Sc-Mn-Ni compound Sc6MnNi5 (Pmma, orthorhombic)
functional: DFT (r2SCAN)
average Bader charge of Sc: 1.46 e
average Bader charge of Mn: -0.77 e
average Bader charge of Ni: -1.59 e